DFT results

formula & case & functional & remark & result \\
\hline
a shorted capacitor of wurtzite AlN (0001) between W(110) electrodes & 8 cation planes thick, bcc W strained to fit the film, abrupt single-domain model, polarized from bottom to top, with one N moved from the film's outermost layer into the electrode at the bottom interface, one per 42 Å², neutral cell, planes counted from the interface that the polarization points away from & r²SCAN+rVV10 & not checked against measurements & mean net Bader charge on the cations of cation layer 7 2.39 e; mean net Bader charge on the cations of cation layer 8 2.20 e \\
(001)-oriented polar orthorhombic Hf0.5Zr0.5O2 (space group Pca2_1) between short-circuited (110)-oriented tungsten electrodes & 8 cation planes thick, ordered alloy, bcc W strained to fit the film, abrupt single-domain model, polarization counted from cubic fluorite, with 1 O removed for each outermost cation at its top interface, polarized toward the top interface, planes counted from the interface that the polarization points away from & r²SCAN+rVV10 & not checked against measurements & mean net Bader charge on the cations of cation layer 7 2.64 e; mean net Bader charge on the cations of cation layer 8 1.89 e \\
(001)-oriented polar orthorhombic Hf0.5Zr0.5O2 (space group Pca2_1) between short-circuited (110)-oriented molybdenum electrodes & 8 cation planes thick, ordered alloy, bcc Mo strained to fit the film, abrupt single-domain model, polarization counted from cubic fluorite, with 1 O removed for each outermost cation at its top interface, polarized toward the top interface, planes counted from the interface that the polarization points away from & r²SCAN+rVV10 & not checked against measurements & mean net Bader charge on the cations of cation layer 7 2.64 e; mean net Bader charge on the cations of cation layer 8 1.86 e \\
RhAl(001)/BaTiO3(001)/RhAl(001) capacitor (P4mm film, Rh-terminated electrodes) under short-circuit boundary conditions & 17 cation planes with BaO outermost, RhAl (structure type CsCl) strained to the film's in-plane cell, sharp-interface monodomain model, planes indexed across the film from the tail to the head of P & r²SCAN+rVV10 & not checked against measurements; the electrode is strained by up to 5.7% & mean net Bader charge on the cations of cation layer 7 1.56 e; mean net Bader charge on the cations of cation layer 8 2.29 e; mean net Bader charge on the cations of cation layer 9 1.56 e; mean net Bader charge on the cations of cation layer 10 2.29 e; mean net Bader charge on the cations of cation layer 11 1.56 e; mean net Bader charge on the cations of cation layer 12 2.29 e \\